Calculated properties

D022 TiAl$_3$ | DFT-LDA | electronic density of states near the Fermi level (within about 0.2 eV): 0.412 states/eV per atom | mean Fermi speed: 4.772 10⁵ m/s
rutile SnO2 [P42/mnm], +1.5% biaxial strain in the (001) plane | HSE06@PBE | calculated bandgap energy: 2.6 eV; vs measured: unstrained SnO2 (P42/mnm): band gap 3.6 eV (bulk)
Nowotny–Juza LiCdN | PET-OMAD-S (machine-learned potential) | ΔH$_f$: 0.0 eV atom⁻¹
ZrCoAs [F-43m] | r²SCAN | electron band mass: 2.22 mₑ
YAuGe [P6$_3$mc] | GGA-PBE | ΔH$_f$: -0.9 eV atom⁻¹
MgSr [Pm-3m] | DFT-LDA | electronic density of states near the Fermi level (within about 0.2 eV): 0.830 states/eV per atom | mean Fermi speed: 4.632 10⁵ m/s
ordered AlP$_{0.5}$As$_{0.5}$ [P3m1] | PBE+D4 | calculated minimum vertical band gap: 1.979 eV
HfSiC$_2$ [R3m] | GGA-PBE | ΔH$_f$: -0.1 eV atom⁻¹